Simulation summary

r²SCAN predicts that Ir2TaO6 (P42/mnm) has an elastic shear modulus of 91 GPa and a Young's modulus of elasticity of 246 GPa.

r²SCAN predicts that Ir₂ZnSi (Fm3̄m) has an elastic shear modulus of 71 GPa and a Young's modulus of elasticity of 195 GPa.

r²SCAN predicts that SrLaAlTiO₆ (F4̄3m) has an elastic shear modulus of 125 GPa and a Young's modulus of elasticity of 310 GPa.

r2SCAN+rVV10 predicts that TlMo3Te3 (P63/m) has an elastic shear modulus of 25 GPa and a Young's modulus of elasticity of 63 GPa.

r2SCAN+rVV10 predicts that Zn₂InSbN₄ (Pmn2₁) has an elastic shear modulus of 67 GPa and a Young's modulus of elasticity of 174 GPa.

r2SCAN+rVV10 gives ordered ZnIn₀.₅Ga₀.₅AlSnN₄ (Pc) an elastic shear modulus of 83 GPa and a Young's modulus of elasticity of 215 GPa.

r2SCAN+rVV10 gives Cs3MgI5 (I4/mcm) an elastic shear modulus of 7 GPa and a Young's modulus of elasticity of 17 GPa.

DFT-LDA predicts that BaZn₃Al₂ (Pnma) has an elastic shear modulus of 25 GPa and a Young's modulus of elasticity of 65 GPa.

r²SCAN gives ordered In₀.₅Al₀.₅P (Pmc2₁) an elastic shear modulus of 41 GPa and a Young's modulus of elasticity of 105 GPa.

r²SCAN predicts that Rh5Cd2SiB2 (Pmmm) has an elastic shear modulus of 68 GPa and a Young's modulus of elasticity of 181 GPa.

r2SCAN+U predicts that Y₂ZnMn₄Te₄O₂₄ (P1̄) has an elastic shear modulus of 52 GPa and a Young's modulus of elasticity of 137 GPa.

r²SCAN predicts that NiGe (Cmcm) has an elastic shear modulus of 43 GPa and a Young's modulus of elasticity of 119 GPa.

r²SCAN gives HfZrTiSi₄SbSe (Amm2) an elastic shear modulus of 87 GPa and a Young's modulus of elasticity of 206 GPa.

r²SCAN predicts that ScHf₆N₈ (Fm3̄m) has an elastic shear modulus of 186 GPa and a Young's modulus of elasticity of 449 GPa.

r²SCAN predicts that CuAl5O8 (F-43m) has an elastic shear modulus of 93 GPa and a Young's modulus of elasticity of 244 GPa.

r²SCAN predicts that LiIrO₄ (Cmmm) has an elastic shear modulus of 40 GPa and a Young's modulus of elasticity of 104 GPa.